Calculated properties

Task: estimate the DFT-PBEsol result for Mg4ZnCd5Se8Te2 (Cm).
Answer: formation energy per atom -0.73 eV atom⁻¹